DFT results

ordered Mg0.25Hg0.75O (Cmcm) | rev-vdW-DF2 (remark: doubtful: it includes the strain energy of another functional's geometry) | ΔE_f -0.90 eV per atom
Pd5Ag3 (Cmmm) | HISS | density of electronic states g(E) within roughly 0.2 eV on either side of the Fermi level 0.391 states/eV per atom
Hg2Zn2Se3Te (P-4m2) | DFT (LDA) | C44 21.69 GPa | Poisson's ratio (Voigt–Reuss–Hill average) 0.364 | longitudinal sound velocity v_l (polycrystalline) 3.433 km/s | aggregate shear-wave velocity V_S 1.587 km/s | Debye temperature from elastic constants 179.6 K
ordered SnPtS2Te0.5Se1.5 (Cm) | r2SCAN+D3(BJ) | directionally averaged hole effective mass (harmonic mean) 0.748 m_0 | highest Γ-point phonon frequency of the simulation cell 313.4 1/cm | ΔE_mix vs. P2/m SnPtS2Te2 and P2/m SnPtS2Se2 2.832 meV per atom